Computed values

Formula	Method	Remark	log10 of the number of compensating elementary charges per cm³
10^17 cm⁻³ Nb-doped WS$_2$ from growth at 900 °C and anion share 0.7	r2SCAN	an upper limit	12